DFT results

HSE12 predicts that La₈Rh₅Co in I-4 has a near-Fermi-level density of states (DOS, window half-width ≈ 0.4 eV) of 0.417 states/eV per atom.
r2SCAN+D3(BJ) gives the Nb_In defect in beta-InSe (1 of 16 replaced) a total magnetic moment per cell of 2 μ_B and a maximum atom-resolved spin moment of 1.298 μ_B.
hybrid DFT (HSE06) predicts that the neutral Va_Sn defect (site 2 of 2) in ordered Sn₀.₈Ge₀.₂Te in C2/m (periodic cell with 30 atoms) has a theoretical width of the largest electronic gap close to E_F of 0.578 eV and a theoretical E_gap (HOMO-LUMO) of 0.000 eV.
MACE-MPA-0 (machine-learned potential) gives the Pd_Ru defect (site 1 of 2) in Ru₂CoNiAl₄ in P4/mmm (1 of 8 replaced) an energy of substitution of -0.21 eV.
MACE-MPA-0 (machine-learned potential) gives the (100) surface plane of V₂WCr₃ in Cmmm (4.1 Å thick film) a surface energy per unit area of 2.72 J/m2.
DFT (r2SCAN) gives the (110) surface plane of PdNiSb in F-43m (8.3 Å thick film) an average nearest-neighbor distance of 2.522 angstrom, a distance between the top and bottom atomic planes of the slab of 6.259 angstrom and a minimum interatomic distance of 2.509 angstrom.
r2SCAN+D3(BJ) gives Pt₂SSe₂Te in Pm a lattice parameter a of 5.229 angstrom, a unit cell dimension b of 3.764 angstrom and a unit-cell edge length c of 13.03 angstrom.
PET-OMAD-S (machine-learned potential) predicts that the (010) surface plane of InGeTe₃ in P2₁/m (6.4 Å thick film) has a surface energy per unit area of 0.31 J/m2.
vdW-DF-cx predicts that the Ag_Zn defect (6-fold site) in Ca₃PtZn₈ in R-3m (1 of 32 replaced) (remark: doubtful: it includes the strain energy of another functional's geometry) has an energy of substitution of 0.01 eV.
r2SCAN+rVV10 gives the Fe_W defect in omega-WB₂ (1 of 16 replaced) an energy of substitution of 1.02 eV.
DFT (LDA) gives Ba₄GeTeI₂ in P2/m a theoretical E_g of 0.00 eV.
DFT (LDA) predicts that the (110) surface plane of L21 YCu₂In (4.6 Å thick film) (remark: doubtful) has a near-Fermi-level density of states (DOS, window half-width ≈ 0.2 eV) of 0.651 states/eV per atom.
rMS-RPBEl predicts that the neutral Va_Zn defect (site 4 of 5) in CdZn₅S₅Se in Cm (36-atom cell, chemical potentials of the pure elements) (remark: doubtful: it includes the strain energy of another functional's geometry) has a defect formation enthalpy ΔH_f of 3.91 eV.
DFT (LDA) predicts that Bi substituting for Tc in SrTcO3 in C2/m (1 in 6) (remark: doubtful: it includes the strain energy of another functional's geometry) has an energy of substitution of 4.02 eV.
HISS gives the (001) surface of KAs in P212121 (11.5 Å film) an IP of 2.34 eV.
hybrid DFT (HSE06) gives the (10-11) surface plane of Sn₂Se₃ in R-3c (8.7 Å thick film) (remark: doubtful: this k-mesh is coarse for a metal) a workfunction of 5.26 eV.
DFT (r2SCAN) predicts that Nb₈BC₃ in C2/m has a V/N of 14.2 A^3/atom.
MS-PBEl gives the neutral Va_Li defect (site 2 of 2) in Li₂LaBiSe₄ in P2/m (32-atom cell, chemical potentials of the pure elements) (remark: doubtful: it includes the strain energy of another functional's geometry) a defect formation enthalpy ΔH_f of 3.07 eV.
DFT (r2SCAN) predicts that the (10-10) surface plane of In₂Ga₄As₃Sb₃ in P31m (12.7 Å thick film) has an electron affinity χ of 3.95 eV.
DFT (r2SCAN) predicts that the (10-10) surface plane of LaPdAg₂In₄ in R-3m (6.7 Å thick film) has a surface energy per unit area of 0.86 J/m2.
DFT (r2SCAN) gives the Cd_Ga defect in Ag₆ZnGa in P4/mmm (1 of 4 replaced) a lattice parameter a of 4.097 angstrom, a unit-cell edge length c of 8.020 angstrom, an average bond length at the dopant site (12 nearest neighbors) of 2.918 angstrom and a volumetric strain based on volume per atom of 0.773 %.
hybrid DFT (HSE06) gives the neutral Va_Al defect (8-fold site) in Y₃Ru₂Al₉ in Immm (periodic cell with 28 atoms) (remark: doubtful: the average over energy may be far from the value at the Fermi level itself, and can even change the other way) a near-Fermi-level density of states (DOS, window half-width ≈ 0.4 eV) of 0.404 states/eV per atom.
vdW-DF-cx gives a neutral Co vacancy in ScCo2C in P6222 (36-atom cell) a near-Fermi-level density of states (DOS, window half-width ≈ 0.4 eV) of 0.793 states/eV per atom.
DFT (r2SCAN) gives Bi substituting for Te (4-fold site) in Nb3Sb2Te5 in I-43m (1 in 20) a lattice parameter a of 9.905 angstrom, an average bond length at the dopant site (4 nearest neighbors) of 2.987 angstrom and a volumetric strain based on volume per atom of 0.303 %.